When the Ag-doped (10-11)[1-210] symmetric tilt GB in hcp Ru (lowest-energy site, one solute atom per 0.66 nm²) is calculated with r2SCAN meta-GGA, the smallest Ag-Ru spacing around the Ag solute is 2.65 Å, the Bader charge of the Ag solute is -0.09 e and the site volume of the Ag solute from Voronoi tessellation is 14.9 Å3.